{"formula": "Si", "case": "(As_Si–As_Si) defect complex, energetically preferred configuration in each charge state", "xc": "HSE06", "remark": "the pair may not be bound", "elastic dipole P at charge +2, Fermi level at the valence band maximum, with Pij = P δij (positive for expansion of the host) [eV]": 3.4}
{"formula": "B2 NiAl", "case": "S_Al", "xc": "PBEsol", "remark": "not checked against measurements", "elastic dipole P, with Pij = P δij (positive for expansion of the host) [eV]": 0.5}
{"formula": "GaP (gallium phosphide)", "case": "N_P, energetically preferred configuration in each charge state", "xc": "r2SCAN", "remark": "not checked against measurements", "principal value of the isotropic elastic dipole tensor, P, for q = 0 (positive = expansive) [eV]": -11.9}
{"formula": "GaAs (gallium arsenide)", "case": "P_Ga, energetically preferred configuration in each charge state", "xc": "HSE06", "elastic dipole P at charge +1, Fermi level at the valence band maximum, with Pij = P δij (positive for expansion of the host) [eV]": 1.2}
{"formula": "bcc Fe", "case": "V_Fe", "xc": "PBEsol", "remark": "the same calculation in RPBE missed its lab check", "elastic dipole P, with Pij = P δij (positive for expansion of the host) [eV]": -6.0}
{"formula": "cubic diamond (C)", "case": "Al_C, energetically preferred configuration in each charge state", "xc": "HSE06", "elastic dipole P at charge -1, Fermi level at the valence band maximum, with Pij = P δij (positive for expansion of the host) [eV]": 29.7}
{"formula": "zinc blende Si0.5Ge0.5", "case": "Pd_i, atomically ordered alloy, minimum-energy site along the migration pathway", "xc": "PBEsol", "remark": "not checked against measurements", "principal value of the isotropic elastic dipole tensor, P, for q = 0 (positive = expansive) [eV]": 4.9}
{"formula": "MgO", "sg": "Fm-3m", "case": "Au on Mg's site, in its lowest form at each charge", "xc": "DD-r2SCAN", "remark": "not checked against measurements", "elastic dipole P at charge -1, Fermi level at the valence band maximum, with Pij = P δij (positive for expansion of the host) [eV]": 16.4}